At the HSE06 level, C13H20Cl2N2Ru (Cc) shows a calculated minimum direct energy gap of 4.00 eV and a calculated E<sub>gap</sub> with SO coupling of 3.99 eV. According to HSE06, AgCrSnSe3 (Cmcm) has a calculated minimum direct energy gap of 1.39 eV and a calculated E<sub>gap</sub> with SO coupling of 0.97 eV. According to HSE06, BaHo<sub>4</sub>Si<sub>5</sub>O<sub>17</sub> (P2<sub>1</sub>/m) (remark: 4f levels left out) has a calculated minimum direct energy gap of 6.64 eV. At the HSE06 level, AgV2AsO8 (P-3m1) shows a calculated minimum direct energy gap of 3.47 eV and a calculated E<sub>gap</sub> with SO coupling of 3.39 eV. According to HSE06, Sr<sub>2</sub>ScGaO<sub>5</sub> (Cmc2<sub>1</sub>) has a calculated minimum direct energy gap of 4.93 eV and a calculated E<sub>gap</sub> with SO coupling of 4.93 eV. At the HSE06 level, NaIrTl<sub>2</sub>H<sub>6</sub> (P-3m1) shows a calculated minimum direct energy gap of 3.17 eV, a calculated E<sub>gap</sub> with SO coupling of 2.78 eV and a calculated SOC-corrected minimum direct gap of 3.11 eV. At the HSE06 level, lithium monouranate (Pnma) shows a calculated minimum direct energy gap of 4.04 eV, a calculated E<sub>gap</sub> with SO coupling of 3.54 eV and a calculated SOC-corrected minimum direct gap of 3.54 eV. According to r2SCAN, Mg<sub>2</sub>MnN<sub>2</sub> (C2/m) has a calculated minimum direct energy gap of 0.66 eV. At the HSE06 level, Ba<sub>4</sub>RuIr<sub>2</sub>O<sub>10</sub> (Cmc2<sub>1</sub>) shows a calculated minimum direct energy gap of 1.35 eV. At the HSE06 level, KNa<sub>2</sub>PuO<sub>5</sub> (Immm) shows a calculated minimum direct energy gap of 3.35 eV. According to HSE06, BaAg<sub>2</sub>ZrBr<sub>8</sub> (P-1) has a calculated minimum direct energy gap of 2.79 eV and a calculated E<sub>gap</sub> with SO coupling of 2.70 eV. According to HSE06, K<sub>2</sub>Pd(SCN)<sub>4</sub> (P2<sub>1</sub>/c) has a calculated minimum direct energy gap of 2.91 eV and a calculated E<sub>gap</sub> with SO coupling of 2.86 eV. According to r²SCAN+rVV10, TlPuCl<sub>5</sub> (C2/c) has a calculated minimum direct energy gap of 0.95 eV and a calculated E<sub>gap</sub> with SO coupling of 0.91 eV. At the HSE06 level, chromium orthophosphate (P-1) shows a calculated minimum direct energy gap of 3.64 eV. According to HSE06, KFe<sub>2</sub>PdBr<sub>8</sub> (Cm) has a calculated minimum direct energy gap of 1.42 eV. According to HSE06, BaAlCr<sub>2</sub>O<sub>8</sub> (P1) has a calculated minimum direct energy gap of 1.58 eV.